tetragonal Y2TaPd9 [P4/mmm, tetragonal], Y(Pd)^0 (site 4 of 4), 24-atom supercell, referenced to the pure elements by MACE-MPA-0 (machine-learned potential) => formation energy 1.51 eV
rhombohedral Nb4W2RuCu [R-3m, rhombohedral], V(Nb)^0 (next to 3 Cu, 1 Ru and 4 W), 32-atom supercell, referenced to the pure elements by PBEsol => formation energy 3.37 eV
HfTa5C6 [P4/mmm], neutral C vacancy (site 4 of 4), 48-atom cell, from the pure elements by HSE06 (remark: doubtful: it includes the strain energy of another functional's geometry) => formation energy 0.66 eV
tetragonal Ca3AsClBr2 [P4/mmm, tetragonal], Cl(As)^0, 28-atom supercell, referenced to the pure elements by MACE-MPA-0 (machine-learned potential) => formation energy 0.01 eV
tetragonal MgSc2Hf [P4/mmm, tetragonal], V(Sc)^0, 48-atom supercell, referenced to the pure elements by PET-MAD-S 1.6 (machine-learned potential) => formation energy 1.75 eV
monoclinic Na8Cu5O10 [Cm, monoclinic], V(Cu)^0 (site 2 of 3), 46-atom supercell, referenced to the pure elements by LDA (remark: doubtful: it includes the strain energy of another functional's geometry) => formation energy 0.67 eV
orthorhombic In3Ga5P2Sb6 [Pmm2, orthorhombic], Ga(Sb)^0 (site 3 of 6), 32-atom supercell, referenced to the pure elements by r2SCAN+rVV10 (remark: doubtful: it includes the strain energy of another functional's geometry) => formation energy 1.15 eV
monoclinic Sc2Cr2CSi2 [C2/m, monoclinic], Si(C)^0, 28-atom supercell, referenced to the pure elements by r2SCAN => formation energy 2.61 eV
orthorhombic VRh2Pt [Ama2, orthorhombic], Rh(V)^0, 32-atom supercell, referenced to the pure elements by r2SCAN => formation energy 2.17 eV
Y4Ir4Ga [C2/m], neutral Y vacancy (7-fold site), 27-atom cell, from the pure elements by PBEsol => formation energy 4.05 eV
tetragonal Fe8Ga [I4/mmm, tetragonal], V(Fe)^0 (8-fold site), 27-atom host supercell, Ga-rich regime by PBEsol => formation energy 2.45 eV
cubic AlB3N4 [P-43m, cubic], V(Al)^0, 64-atom supercell, referenced to the pure elements by PBEsol => formation energy 6.50 eV
rhombohedral Pd2AgCuIn [R3m, rhombohedral], V(Ag)^0, 35-atom supercell, referenced to the pure elements by HSE06 (remark: doubtful: it includes the strain energy of another functional's geometry) => formation energy 1.33 eV
Ti4Nb4Si5Ge3 [Pm], neutral Ge vacancy (site 2 of 3), 32-atom cell, from the pure elements by HSE06 (remark: doubtful: it includes the strain energy of another functional's geometry) => formation energy 2.52 eV
orthorhombic Ti2VMo5N4 [Pmm2, orthorhombic], Vac(Mo)^0 (site 1 of 5), 24-atom supercell, referenced to the pure elements by HSE06 (remark: doubtful: it includes the strain energy of another functional's geometry) => formation energy 2.63 eV
RbTl2InBr4 [P2/m], neutral Tl vacancy (site 2 of 2), 32-atom cell, from the pure elements by mBEEF (remark: doubtful: it includes the strain energy of another functional's geometry) => formation energy 1.61 eV
trigonal InGaSe2 [P3m1, trigonal], V(Se)^0 (site 2 of 4), 32-atom supercell, referenced to the pure elements by PET-OMat-S+D3(BJ) (machine-learned potential) => formation energy 2.06 eV
half-Heusler NiMnSb [F-43m], neutral Sb vacancy, 24-atom cell, from the pure elements by PBEsol => formation energy 4.21 eV
orthorhombic In2GaAlN4 [Amm2, orthorhombic], V(In)^0, 32-atom supercell, referenced to the pure elements by LDA (remark: doubtful: it includes the strain energy of another functional's geometry) => formation energy 6.27 eV
orthorhombic V13Pd3 [Amm2, orthorhombic], Vac(V)^0 (site 4 of 7), 32-atom host supercell, V-rich regime by optB88-vdW (remark: doubtful: it includes the strain energy of another functional's geometry) => formation energy 2.43 eV
trigonal Hf5Se7Te3 [P3m1, trigonal], V(Te)^0 (site 3 of 3), 45-atom supercell, referenced to the pure elements by LDA (remark: doubtful: it includes the strain energy of another functional's geometry) => formation energy 2.58 eV
triclinic ScSb3Se4Te2 [P1, triclinic], V(Sb)^0 (site 2 of 3), 30-atom supercell, referenced to the pure elements by r2SCAN+rVV10 (remark: doubtful: it includes the strain energy of another functional's geometry) => formation energy 2.24 eV
trigonal ZrTaNb4N6 [P3m1, trigonal], Ta(Zr)^0, 48-atom supercell, referenced to the pure elements by PBEsol => formation energy 1.25 eV
tetragonal VNi [P4/nmm, tetragonal], Ni(V)^0, 32-atom host supercell, Ni-rich regime by PBEsol => formation energy 0.38 eV